| Formula | System | Method | Remark | sum of net atomic Bader charges over the adsorbate [e] | Highest adsorbate normal-mode frequency (harmonic approximation) [1/cm] |
|---|---|---|---|---|---|
| CH3C(CH2)N adsorbed on Si-terminated CoSi2(111) precovered with 5.4 N per nm² | 1.12 nm² cell | rev-vdW-DF2 | the surface itself rearranges; the layer has a lower arrangement that the search missed; may include a further rebuilding of the surface; the layer is metastable | -1.35 | 3040 |